The reaction O-H* + MoOCl4 → O-MoOCl3* + HCl on (101)-oriented α-cristobalite SiO$_{2}$ with single ≡Si–OH groups at a surface concentration of 4.9 nm⁻² (cell footprint 1.63 nm², gas pressure set to 10 Pa) was studied in transition-state theory on optB88-vdW//r2SCAN+rVV10 (remark: r2SCAN+rVV10 missed its lab check on sticking probabilities; a lower path may exist), where its log10 of the net rate per site in s⁻¹, ignoring competing reactions (150 °C) equals 2.6, its log10 of the net rate per site in s⁻¹, ignoring competing reactions (250 °C) equals 2.0, its log10 of the net rate per site in s⁻¹, ignoring competing reactions (350 °C) equals 1.6 and its log10 of the net rate per site in s⁻¹, ignoring competing reactions (450 °C) equals 1.4.
Within transition-state theory on r2SCAN+rVV10, the reaction [C6H13S]* + HfCl4 → Cl* + [C6H13S]HfCl3 at a full inhibitor layer of hexanethiol (bound by HexSH → C6H13S* + ½ H2; 6.1 per nm²) on Cu (111), bare (cell footprint 1.48 nm², gas pressure set to 10 Pa) (remark: not checked against measurements; from a constrained structure, not a true saddle; the final products' energy is unknown; with estimated vibrations) is found to have a log10 of the net rate per site in s⁻¹, ignoring competing reactions (150 °C) of -36.2, a log10 of the net rate per site in s⁻¹, ignoring competing reactions (250 °C) of -29.3 and a log10 of the net rate per site in s⁻¹, ignoring competing reactions (350 °C) of -24.5.
Within transition-state theory on optB88-vdW//r2SCAN+rVV10, the reaction Mo(CO)6 → MoC6O6(NH2)* (in which the surface's Si-N bond parts, with what it took from the surface in brackets) at a full inhibitor layer of pivalic acid (bound by tBuCOOH + NH2* → C5H9O2* + NH3; 3.4 per nm²) on amorphous Si$_{3}$N$_{4}$ film surface with NH$_{2}$ and NH site densities of 4.3 and 4.3 nm⁻², respectively (cell footprint 1.16 nm², gas pressure set to 10 Pa) (remark: not checked against measurements; from a constrained structure, not a true saddle; its edge-sharing tetrahedra may be unusually reactive; one patch of a glass that a learned potential made; the final products' energy is unknown; the slab has a lower form; with estimated vibrations) is found to have a log10 of the net rate per site in s⁻¹, ignoring competing reactions (150 °C) of -58.0, a log10 of the net rate per site in s⁻¹, ignoring competing reactions (250 °C) of -47.0 and a log10 of the net rate per site in s⁻¹, ignoring competing reactions (350 °C) of -39.5.
The reaction O-H* + HfCp(NMe2)3 → O-Hf(C5H5)(NMe2)2* + HNMe2 (HfCp(NMe2)3 = (cyclopentadienyl)tris(dimethylamido)hafnium) at a full inhibitor layer of butanethiol (bound by BuSH + OH* → C4H9S* + H2O; 3.3 per nm²), less one molecule per cell, on amorphous HfO$_{2}$ with 6.7 OH/nm² (cell footprint 1.19 nm², gas pressure set to 10 Pa) was studied in transition-state theory on ωB97M-V//r2SCAN+rVV10 (remark: not checked against measurements; an unconfirmed saddle; one patch of a glass that a learned potential made; the separated products may be too high; with estimated vibrations), where its log10 of the net rate per site in s⁻¹, ignoring competing reactions (150 °C) equals 4.1, its log10 of the net rate per site in s⁻¹, ignoring competing reactions (250 °C) equals 3.3 and its log10 of the net rate per site in s⁻¹, ignoring competing reactions (350 °C) equals 2.3.
The reaction AlMe2(OiPr) → AlMe2* + OiPr* (AlMe2(OiPr) = isopropoxodimethylaluminium) on pristine (100) surface of TiN (cell footprint 1.16 nm², gas pressure set to 10 Pa) was studied in transition-state theory on optB88-vdW//r2SCAN+rVV10 (remark: r2SCAN+rVV10 missed its lab check on sticking probabilities; a structure isn't fully relaxed; the product can fall back, so it assumes a further step that takes 1 s; with estimated vibrations), where its log10 of the net rate per site in s⁻¹, ignoring competing reactions (150 °C) equals -17.2, its log10 of the net rate per site in s⁻¹, ignoring competing reactions (250 °C) equals -14.1, its log10 of the net rate per site in s⁻¹, ignoring competing reactions (350 °C) equals -11.9 and its log10 of the net rate per site in s⁻¹, ignoring competing reactions (450 °C) equals -10.4.
Within transition-state theory on rev-vdW-DF2//r2SCAN+rVV10, the reaction HfCp(NMe2)3 → Hf(C5H5)(NMe2)2* + NMe2* (HfCp(NMe2)3 = (cyclopentadienyl)tris(dimethylamido)hafnium) at a full inhibitor layer of 1-hexyne (bound by BuCCH → C6H9* + ½ H2; 5.4 per nm²) on bare W(110) (1.48 nm² cell, gas at 10 Pa) (remark: not checked against measurements; from a constrained structure, not a true saddle; the final products' energy is unknown; with estimated vibrations) is found to have a log10 of the net rate per site in s⁻¹, ignoring competing reactions (150 °C) of -120.5, a log10 of the net rate per site in s⁻¹, ignoring competing reactions (250 °C) of -98.8 and a log10 of the net rate per site in s⁻¹, ignoring competing reactions (350 °C) of -84.1.
The reaction Ru(PhEt)(Et-chd) → Ru(PhEt)* + Et-chd* (Ru(PhEt)(Et-chd) = (1-ethyl-1,4-cyclohexadiene)(ethylbenzene)ruthenium) at a full inhibitor layer of (dimethylamino)trimethylsilane (bound by SiMe3(NMe2) → SiC5H14N* + ½ H2; 1.9 per nm²) on bare Ru(0001) (1.57 nm² cell, gas at 10 Pa) was studied in transition-state theory on r2SCAN+rVV10 (remark: not checked against measurements; a by-product's leaving isn't counted; a spectator ligand has slipped on or left its metal; from a constrained structure, not a true saddle; the inhibitors move aside, over an unknown barrier; with estimated vibrations), where its log10 of the net rate per site in s⁻¹, ignoring competing reactions (150 °C) equals -23.9, its log10 of the net rate per site in s⁻¹, ignoring competing reactions (250 °C) equals -19.4 and its log10 of the net rate per site in s⁻¹, ignoring competing reactions (350 °C) equals -16.3.
Within transition-state theory on rev-vdW-DF2//r2SCAN+rVV10, the reaction MoOCl4 → MoCl4* + O* at a full inhibitor layer of 3-hexyne (bound by hexyne → C6H9* + ½ H2; 3.3 per nm²) on Mo (110), bare (cell footprint 1.54 nm², gas pressure set to 10 Pa) (remark: not checked against measurements; from a constrained structure, not a true saddle; the adsorbed precursor is ionized, so this holds only at about one per cell; the product can fall back, so it assumes a further step that takes 1 s; with estimated vibrations) is found to have a log10 of the net rate per site in s⁻¹, ignoring competing reactions (250 °C) of -0.6, a log10 of the net rate per site in s⁻¹, ignoring competing reactions (400 °C) of -2.5 and a log10 of the net rate per site in s⁻¹, ignoring competing reactions (550 °C) of -4.5.
Within transition-state theory on HSE06-D3(BJ)//r2SCAN+rVV10, the reaction O-H* + AlMe3 → O-AlMe2* + CH4 (AlMe3 = trimethylaluminium) at a full inhibitor layer of aniline (bound by aniline + OH* → C6H6N* + H2O; 4.5 per nm²) on amorphous Al2O3 with 7.2 OH per nm² (1.11 nm² cell, gas at 10 Pa) (remark: not checked against measurements; one patch of a glass that a learned potential made; the slab has a lower form; with estimated vibrations) is found to have a log10 of the net rate per site in s⁻¹, ignoring competing reactions (150 °C) of -11.3, a log10 of the net rate per site in s⁻¹, ignoring competing reactions (250 °C) of -9.8 and a log10 of the net rate per site in s⁻¹, ignoring competing reactions (350 °C) of -8.8.
The reaction butanal → C4H8O(H)* (in which the surface's Si-H bond parts, with what it took from the surface in brackets) on Si(100)-(2×1), with one H on each dimer atom (1.18 nm² cell, gas at 10 Pa) was studied in transition-state theory on r2SCAN+rVV10 (remark: this method missed its lab check on sticking probabilities; with estimated vibrations), where its log10 of the net rate per site in s⁻¹, ignoring competing reactions (150 °C) equals -11.3, its log10 of the net rate per site in s⁻¹, ignoring competing reactions (250 °C) equals -9.3, its log10 of the net rate per site in s⁻¹, ignoring competing reactions (350 °C) equals -7.9 and its log10 of the net rate per site in s⁻¹, ignoring competing reactions (450 °C) equals -6.9.
Within transition-state theory on ωB97M-V//r2SCAN+rVV10, the reaction OH* + EtOH → OEt* + H2O (EtOH = ethanol) on hydroxylated m-ZrO$_{2}$($\bar{1}$11) slab carrying 4.5 bridging OH per nm² (cell footprint 1.33 nm², gas pressure set to 10 Pa) (remark: r2SCAN+rVV10 missed its lab check on sticking probabilities; an upper limit; includes a rearrangement of the surface; no saddle was found) is found to have a log10 of the net rate per site in s⁻¹, ignoring competing reactions (150 °C) of 4.5, a log10 of the net rate per site in s⁻¹, ignoring competing reactions (250 °C) of 4.5, a log10 of the net rate per site in s⁻¹, ignoring competing reactions (350 °C) of 4.4 and a log10 of the net rate per site in s⁻¹, ignoring competing reactions (450 °C) of 4.3.
Within transition-state theory on HSE06-D3(BJ)//r2SCAN+rVV10, the reaction C5H13O2Si* + H2O → C5H14O3Si + H* at a full inhibitor layer of trimethoxy(propyl)silane (bound by Si(nPr)(OMe)3 + H* → SiC5H13O2* + CH4O; 2.0 per nm²) on amorphous TiO$_{2}$ with 4.1 OH/nm² (cell footprint 1.46 nm², gas pressure set to 10 Pa) (remark: r2SCAN+rVV10 missed its lab check on layers' densities and losses; one patch of a glass that a learned potential made; the loss may only thin the layer; the reference surface relaxed to a lower form) is found to have a log10 of the net rate per site in s⁻¹, ignoring competing reactions (150 °C) of -12.1, a log10 of the net rate per site in s⁻¹, ignoring competing reactions (250 °C) of -9.9, a log10 of the net rate per site in s⁻¹, ignoring competing reactions (350 °C) of -8.4 and a log10 of the net rate per site in s⁻¹, ignoring competing reactions (450 °C) of -7.3.
Within transition-state theory on rev-vdW-DF2//r2SCAN+rVV10, the reaction Mo(C6H6)2 → C12H11Mo* + H* (by C-H scission) on bare TiSi$_{2}$(001) in the C54 phase (cell footprint 1.57 nm², gas pressure set to 10 Pa) (remark: this method missed its lab check on sticking probabilities; a lower, reacted state exists; a structure isn't fully relaxed; the saddle may be that of another motion; the slab has a lower form) is found to have a log10 of the net rate per site in s⁻¹, ignoring competing reactions (150 °C) of -6.7, a log10 of the net rate per site in s⁻¹, ignoring competing reactions (250 °C) of -5.3, a log10 of the net rate per site in s⁻¹, ignoring competing reactions (350 °C) of -4.3 and a log10 of the net rate per site in s⁻¹, ignoring competing reactions (450 °C) of -3.6.